DFT results

formula  symmetry  system  theory  remark  result
clean Si(100) surface with the p(2×2) buckled-dimer reconstruction  -  one impact of a neutral 50 eV Ar atom, incident at 30° from the normal, on a line that passes 0.40 Å from Si 0.7 Å below the top and 1.33 Å from Si 1.4 Å below the top, slab at 0 K, depths below the host's highest atom, negative above it  r2SCAN molecular dynamics  one trajectory, not a mean  projectile nearest-neighbour distance after 23.2 fs 1.35 Å; projectile nearest-neighbour distance after 30 fs 2.01 Å; projectile nearest-neighbour distance after 73.4 fs 2.72 Å; projectile nearest-neighbour distance after 121.5 fs 2.68 Å; projectile nearest-neighbour distance after 156 fs 3.22 Å; projectile nearest-neighbour distance after 201.6 fs 4.23 Å
the gas-phase oxidative addition RhCp + HI → RhHCpI  -  -  ωB97X-D3(BJ)  -  ΔS‡(298 K, 1 bar) from separated reactants on the triplet surface -107.2 J/(mol K); ZPE(TS) − ZPE(separated reactants) for the triplet channel 1.6 kJ/mol
V_In + H near the interface of a-HfO2 on a-In3GaZn2O8  -  z = 3.2 Å into amorphous In3GaZn2O8, with z = 0 at interface 1  HISS  one site in one model; not checked against measurements  binding energy of H relative to a free H atom (positive if bound), charge state -1 before and after binding 4.03 eV; binding energy of H relative to a free H atom (positive if bound), charge state -2 before and after binding 5.37 eV; hydrogen binding energy (positive when bound, relative to the free atom) for E_F at the bottom of the conduction band of amorphous In3GaZn2O8 3.89 eV
α-cristobalite SiO2(101) with 4.9 single silanols per nm²  -  C atom (in C4H10Al; bonded to 2 H, C and Al; C-C 1.54 Å, C-Al 1.97 Å) of the adsorbed product of the step O-H* + AlEt3 → O-AlEt2* + C2H6, coverage 0.61 per nm²  HSE06 ΔSCF on r2SCAN+rVV10 geometries  its lab check passed, but had no case like this; the product may have lower forms  C 1s core ionization energy (relative to the vacuum level of the surface with no adsorbate, calibrated using one experimental peak) 289.01 eV
O⁻ production by DEA to gas-phase ZrOI2 with ZrI2 as the neutral fragment  -  -  PBE0-D3(BJ)//ωB97X-D3(BJ)  not checked against measurements  thermochemical reaction threshold ΔE(0 K) 6.04 eV
fragmentation pathway [InClBr]⁺ → InBr + [Cl]⁺ (gas phase)  -  -  ωB97M-V//ωB97X-D3(BJ)  not checked against measurements  D(0 K) 6.98 eV
single Cu adatom at a B-type step on Cu(111) with Ti in every other edge site  -  -  RPBE  the same calculation in r2SCAN+rVV10 missed its lab check on metal adatoms; the slab's magnetism may be an artefact; the added element's arrangement is assumed  E_ads at the step foot (vs. free atom, negative = bound) -2.930 eV
rock-salt TaC  #225  Cl at the C position (Cl_C)  r²SCAN  not checked against measurements  isotropic elastic dipole (positive for lattice expansion) 25.3 eV
nonpolar o-phase (Pbcn) ZrO2 (111) film with 5 layers of metal ions and vacuum on both sides  -  planes indexed using lattice constants 5.0, 5.6, 5.2 Å, after adsorption of 1 HF on each face of the 48 Å² cell  one-shot HSE06 on r2SCAN+rVV10 orbitals and geometries  not checked against measurements; the Pbcn crystal isn't quite a minimum; it may have no barrier to the lower form; sensitive to the arrangement of H; only metastable; the k-mesh can miss a band edge  electron affinity from the bulk CBM, averaged over both surfaces 2.35 eV
gas-phase dissociation Se(vinyl)⁻ → Se⁻ + C2H3  -  -  ωB97M-V//ωB97X-D3(BJ)  not checked against measurements  D(0 K) 3.22 eV
vacuum-separated Hf0.5Zr0.5O2 (001) slab containing 6 cation planes and constructed from the tetragonal structure (space group P42/nmc)  -  uncapped, strained -3% along both in-plane axes, Hf and Zr each occupying every other cation plane, face indexed on a 3.6 × 3.6 × 5.2 Å lattice  HSE06 on r2SCAN+rVV10 geometries  not checked against measurements; the k-mesh can miss a band edge  E_vac − E_VBM averaged over both surfaces 8.75 eV; χ (mean of both faces) 3.25 eV; calculated E_gap (counting any surface states) 5.50 eV
bare a-InGaZnO4  -  C atom (bonded to O and 2 C) of intact adsorbed hexafluoroacetylacetone (enol), areal coverage of 0.86 per square nanometer  HSE06 ΔSCF on r2SCAN+rVV10 geometries  its lab check passed, but had no case like this; one small patch, and a learned potential made the glass; at best metastable, as a reacted form is lower; a bond of the surface opens  C 1s core ionization energy (relative to the vacuum level of the surface with no adsorbate, calibrated using one experimental peak) 292.99 eV
amorphous InGaZnO_x (In/Ga/Zn molar ratio 1/4/1)  -  O atom (bonded to 4 Ga at 1.95 to 2.08 Å), pristine, quenched model 2  LAK on r2SCAN geometries  such values missed their lab check; a learned potential made the glass  nuclear quadrupole coupling constant C_Q of ¹⁷O 2.35 MHz
RhAl  Pm-3m  free-standing 0.58 nm diameter [100] nanowire, 6 atoms per repeat, as Al3Rh3, 300 K, current along the wire  RPBE on rescaled r2SCAN geometries  not checked against measurements  ballistic electrical conductance for a chemical potential shift of -0.2 eV 3.80 G₀; ballistic electrical conductance for a chemical potential shift of -0.1 eV 3.08 G₀; ballistic electrical conductance for a chemical potential shift of +0.1 eV 3.43 G₀; ballistic electrical conductance for a chemical potential shift of +0.2 eV 3.01 G₀
La2InGe2  P4/mbm  r2SCAN structure  LAK  -  average Fermi velocity 4.89 ×10⁵ m/s
product complex for the gas-phase ligand-exchange reaction AlCl3 + AlH(CH3)2 → AlHCl2 + Al(CH3)2Cl  -  singlet spin state  r2SCAN-D4//ωB97X-D3(BJ)  not checked against measurements  298 K enthalpy referenced to the isolated reactants -158.6 kJ/mol